{"compound": "TiO2 in the rutile structure with Zr occupying 1 of the Ti sites in 8 formula units", "system": "(110)-oriented film under 0% epitaxial strain, C2/m symmetry, axes of the ideal rutile cell, a ≤ b", "method": "PBEsol", "remark": "not checked against measurements; for one orientation of the dopants", "lattice parameter a [Å]": 4.634, "b [Å]": 4.634, "lattice parameter c [Å]": 2.981, "V per formula unit [Å³]": 32.01, "largest departure of a unit-cell angle from 90° [°]": 0.8}
{"compound": "1T-SnS2-monolayer-supported Rh2 cluster", "system": "most stable structure located, not reacted with the substrate", "method": "r²SCAN+rVV10", "remark": "this method missed its lab check; rests on an intact structure that is metastable against reacting with the surface; the flat form isn't level", "binding energy per atom relative to isolated adatoms (positive = bound) [eV]": -0.55, "detachment energy of one atom to an isolated adatom [eV]": -1.10, "excess energy per atom relative to the bulk metal [eV]": 1.70, "E_bind per atom, free-atom reference (positive = stable) [eV]": 4.09}